Calculated properties

crystal & symmetry & method & shear modulus [GPa] & Young's modulus [GPa] \\
\hline
ThNiGe & P4/nmm & DFT (r2SCAN) & 42 & 111 \\
NaY2S3 & Immm & DFT (r2SCAN) & 47 & 117 \\
Sc6TeO12 & R-3 & DFT (r2SCAN) & 85 & 220 \\
In2SnTe & I-42d & r2SCAN+rVV10 & 17 & 44 \\
Fe2AlN3 & P3m1 & r2SCAN+rVV10 & 79 & 208 \\
Na3TaTe4 & Pmn21 & r2SCAN+rVV10 & 8 & 21 \\
TlLaTe2 & R-3m & r2SCAN+rVV10 & 18 & 46 \\
Sr6Zn2As2Se5 & R-3m & r2SCAN+rVV10 & 33 & 81 \\
BeZnGe2As4 & I-42m & r2SCAN+rVV10 & 51 & 125 \\
HgBeF4 & Pmn21 & DFT (r2SCAN) & 19 & 52 \\
HfPt5Sn & P4/mmm & DFT (LDA) & 88 & 233 \\
AuIn3As2Te2 & P-4m2 & r2SCAN+rVV10 & 20 & 53 \\
Mg4Rh2CuAgSb4 & Pc & r2SCAN+rVV10 & 35 & 93 \\
AlIr2O6 & Cmmm & DFT (r2SCAN) & 119 & 311 \\
RbMgF3 & Cmcm & r2SCAN+rVV10 & 26 & 69 \\
SrY2Al2Ge2Te3 & Cm & r2SCAN+rVV10 & 34 & 82 \\